{"compound": "pristine β-Si3N4(10-10)", "system": "C atom (bonded to 3 H and N; one of 8 alike) of intact adsorbed Hf(NMe2)4, surface coverage 0.76 nm⁻²", "method": "r²SCAN+rVV10", "remark": "at best metastable, as a reacted form is lower; a bond of the surface opens", "shortest C–H bond [Å]": 1.09, "longest C–H bond [Å]": 1.10, "d_C-N [Å]": 1.45, "height relative to the topmost heavy atom of the surface before adsorption [Å]": 5.3}
{"compound": "clean AlN(10-10)", "system": "C atom (in C2H6N; bonded to 3 H and N; C-N 1.46 Å) of the adsorbed product of the step Ti(NMe2)4 → Ti(NMe2)3* + NMe2*, surface coverage 1.08 nm⁻²", "method": "r²SCAN+rVV10", "remark": "the product may have lower forms", "shortest C–H bond [Å]": 1.08, "longest C–H bond [Å]": 1.10, "height relative to the topmost heavy atom of the surface before adsorption [Å]": 2.6}